{"formula": "F/Al(100) at a coverage of 12.6 atoms/nm²", "case": "recoil ejection of Al from the surface, kick along the outward normal to the Al atom, which has 6 Al-F and 2 Al-Al bonds to the surface and lies 1.16 Å below the highest atom, 1.27 nm² cell at 0 K, one trajectory after a recoil of 13.11 eV", "xc": "r2SCAN molecular dynamics", "aluminum height increase Δh at 62.16 fs [Å]": 3.56, "aluminum height increase Δh at 73.31 fs [Å]": 4.01, "aluminum height increase Δh at 89.49 fs [Å]": 4.54, "aluminum height increase Δh at 108.47 fs [Å]": 5.03, "aluminum height increase Δh at 131.36 fs [Å]": 5.55}